First-principles data

Q: What does HSE06 give for N on O's site next to interstitial H in monoclinic ZrO2 (P21/c) (charge +1, spin 1/2, on the O site with 3 Zr at a mean 2.09 Å, about C1 symmetry, nucleus: Zr with 6 O at 2.05 to 2.23 Å and 1 N at 2.37 Å, 2.37 Å from the atom with the most spin) (remark: this charge is never the stable one)?
A: The C_Q(⁹¹Zr) is -37.8 MHz, the η_Q is 0.75, the net unpaired spin inside the atomic Voronoi polyhedron is 0.008 electrons, the p-orbital spin population in the atom's PAW sphere is 0.002 electrons, the d contribution to the site's PAW-sphere spin magnetisation is 0.001 electrons and the f component of the site's PAW-sphere spin magnetisation is 0.001 electrons.